Computed values

InCdSbS (R3m), Ag substituting for Cd, 1 out of 7 by LDA (remark: doubtful: it includes the strain energy of another functional's geometry) => ΔE$_{sub}$ 0.80 eV
CuMgAs (P3m1), (11$\bar{2}$0) surface plane, 4.1 Å thick film by r2SCAN => surface energy 0.80 J/m^2
ZnPtHf (P2$_1$/m) by PBEsol => density of states N(E) averaged over approximately E$_F$ ± 0.4 eV 0.433 states/eV per atom
double perovskite CoCa$_2$TeO$_6$, Sr substituting for Ca, 1 out of 8 by PBEsol => total magnetic moment per cell 12 μB, largest on-site spin moment 2.493 μB
CaGa2O4 (Fd-3m), neutral H interstitial, 28-atom cell, from the pure elements by r2SCAN+D3(BJ) (remark: doubtful: the cells may differ in a second way, such as a distortion that only some of them made, so their differences needn't come from the stated change) => formation enthalpy 1.99 eV
ZnPd$_3$Mg$_2$ (P4/mmm), (110) surface plane, 6.3 Å thick film by r2SCAN => mean distance to the closest neighbouring atom 2.638 angstrom, film thickness (nucleus to nucleus) 4.509 angstrom, shortest nearest-neighbor distance 2.522 angstrom
Ag$_2$La$_2$O$_5$ (C2/m), Zn substituting for Ag, 1 out of 8 by PET-MAD-S 1.6 (machine-learned potential) => ΔE$_{sub}$ -2.16 eV
Fe$_2$LaAsN (Cmcm) by MACE-MPA-0 (machine-learned potential) => modulus of rigidity (Hill average) 45.56 GPa, Young's modulus (Voigt–Reuss–Hill average) 115.4 GPa, Poisson's ratio ν$_H$ in the Hill approximation 0.267, aggregate compressional wave velocity V$_P$ 4.283 km s⁻¹, speed of sound (shear waves, polycrystal) 2.417 km s⁻¹, θ$_D$ from elastic constants 328.5 K
Mg2NbIr (F-43m), (110) surface, 18.0 Å film by r2SCAN => surface energy 1.74 J/m^2
AgSnBi (F-43m), neutral Sn interstitial, 24-atom cell by PBEsol => density of states N(E) averaged over approximately E$_F$ ± 0.4 eV 0.381 states/eV per atom
SrAgVTe3 (P21/m), (100) surface, 7.6 Å film by PBEsol+SOC => calculated VBM–CBM gap 0.00 eV
Al$_3$N$_2$As (P3m1), neutral native Al interstitial, 48-atom simulation cell, with respect to the elemental phases by PBEsol => formation enthalpy 2.05 eV
Ni$_3$Pd$_2$GeSi$_3$ (Amm2) by PET-OMat-S (machine-learned potential) => softest optical mode frequency at q = 0 (negative if unstable) 89.57 cm^-1
InPtRh$_2$ (I4/mmm), Cd substituting for In, 1 out of 8 by PBEsol => ΔE$_{sub}$ 0.80 eV
CrB-type YGe, (100) surface plane, 8.5 Å thick film by PBEsol+D3(BJ) => electron work function 3.81 eV
MgPbSe2 (C2/m), Br substituting for Se (next to 3 Mg and 3 Pb), 1 in 16 by AM05 (remark: doubtful: it includes the strain energy of another functional's geometry) => ΔE$_{sub}$ 0.46 eV
orthorhombic beryllium silicon nitride, In substituting for Be, 1 out of 8 by MS1 => calculated largest energy gap near the Fermi level 3.800 eV, calculated energy separation between the highest filled and lowest empty states 0.685 eV
Sr4PdZn3 (Pmm2), neutral Zn interstitial, 32-atom cell, from the pure elements by PBEsol => formation enthalpy 0.82 eV
baddeleyite-type titanium dioxide, Mg substituting for Ti, 1 out of 8 by PBEsol (remark: doubtful) => total magnetic moment per cell 0.463 μB, largest on-site spin moment 0.099 μB
TiCu2Al (Fm-3m), Cr substituting for Ti, 1 in 8 by AM05 (remark: doubtful: it includes the strain energy of another functional's geometry) => ΔE$_{sub}$ 1.71 eV
B$_{24}$AuSi$_7$ (P1), long dopant–dopant distance by CHGNet 0.3.0 (machine-learned potential) (remark: doubtful: the cells may differ in a second way, such as a distortion that only some of them made, so their differences needn't come from the stated change) => energy change ΔE on forming the pair from isolated defects -0.149 eV
Rb2Ag4S3 (C2/m), I substituting for S (site 3 of 3), 1 in 12 by SG4 (remark: doubtful: it includes the strain energy of another functional's geometry) => ΔE$_{sub}$ 0.48 eV
InGa3P3Sb (Pm) by MACE-MPA-0+D3(BJ) (machine-learned potential) => bulk modulus B$_0$ 68 GPa
ilmenite-type magnesium titanate, Pd substituting for Mg, 1 out of 8 by PBEsol+SOC => total magnetic moment per cell 1.989 μB, largest on-site spin moment 1.152 μB, largest orbital moment magnitude on any atom 0.184 μB